Calculations on Cu self-diffusion along the Σ13 (431)[-111] symmetric tilt grain boundary in fcc Cu with RPBE (remark: the same calculation in r2SCAN missed its lab check) yield an Em^vac along [-111] for Cu of 0.83 eV, an Em^vac along [2-57] for Cu of 0.83 eV, a Cu self-interstitial migration energy along [-111] of 0.87 eV and a Cu self-interstitial migration energy along [2-57] of 0.87 eV.